With r2SCAN+rVV10, we obtain for an isolated slab with 8 metal-atom layers built from bulk ferroelectric Pca21 Hf0.5Zr0.5O2 in the (011) orientation (polar axis c, Hf and Zr in alternate planes, with 1 × (O replaced by N on the positive face and H⁺ added on the negative face) per 37 Å² cell) (remark: not checked against measurements) a polar displacement at the film center normalized to the bulk value (along the bulk polar direction) of 102 %, a size of the in-plane polar shift between the cation and anion sublattices in the middle of the film of 0.207 Å and a u_cation − u_anion at the slab center, projected on the normal pointing to the positive face of 0.208 Å.
Calculations on a free-standing (011) film of 8 cation layers cut from polar orthorhombic (Pca21) HfO2 (polar axis c, at +3% biaxial strain, with 1 × (OH⁻ added on the positive face and H⁺ added on the negative face) per 39 Å² cell) with r2SCAN+rVV10 (remark: not checked against measurements) yield a polar displacement at the film center normalized to the bulk value (along the bulk polar direction) of 112 %, a size of the in-plane polar shift between the cation and anion sublattices in the middle of the film of 0.202 Å and a u_cation − u_anion at the slab center, projected on the normal pointing to the positive face of 0.203 Å.
With r2SCAN+rVV10, we obtain for an isolated slab with 8 metal-atom layers built from bulk ferroelectric Pca21 ZrO2 in the (101) orientation (top and bottom surfaces each losing 3 O per 37 Å² cell and gaining 2 F per O lost, polar direction c) (remark: not checked against measurements; it may have no barrier to the lower form; only metastable) a polar displacement at the film center normalized to the bulk value (along the bulk polar direction) of 54 %, a size of the in-plane polar shift between the cation and anion sublattices in the middle of the film of 0.146 Å and a u_cation − u_anion at the slab center, projected on the normal pointing to the positive face of 0.074 Å.